Computed values

Task: estimate the rev-vdW-DF2 result for ScAgTe2 (R3m).
Answer: ΔE_f -0.79 eV atom⁻¹

Q: What does DFT-PBEsol give for AlCuIr₂ (P4mm)?
A: The density of states within about 0.2 eV of the Fermi energy is 0.762 states/eV per atom, the avg. Fermi velocity v_F is 3.461 10⁵ m/s, the isotropic shear modulus μ (Hill approximation) is 101.0 GPa, the VRH-averaged elastic modulus E is 266.5 GPa, the elastic stiffness c11 is 349.6 GPa and the elastic stiffness c12 is 181.3 GPa.